Within r2SCAN, a fluorine–vacancy defect pair (FO–VO) in α-aluminum(III) oxide (R3̄c) (net spin moment: 0 μB for charge +3, 1 μB for charge +2, metastable defect configuration for charge +2) (remark: the pair isn't bound at some charges; such energies were too low in their lab check) is found to have a vertical emission energy for radiative electron capture at charge state +3 of 2.65 eV, a vertical optical transition energy for electron ionization at q = +2 of 6.02 eV, a vertical emission energy for recombination of a valence band hole with the defect in charge state +2 of 1.13 eV and a vertical valence-band-to-defect transition energy, initial charge +3 of 4.50 eV.